Task: estimate the PET-OMat-S (machine-learned potential) result for rhombohedral MgHgZn3S5 (No. 160).
Answer: formation energy -0.78 eV per atom

Q: What does PBE+U give for Fe3Al2VO8 (C2/m)?
A: The formation energy is -2.39 eV per atom.

Task: estimate the revPBE result for inverse perovskite Sc3AlC.
Answer: formation energy -0.65 eV per atom

Q: What does PBE give for trigonal ZrTiMoN3 (No. 156) (remark: doubtful: it includes the strain energy of another functional's geometry)?
A: The formation energy is -1.22 eV per atom.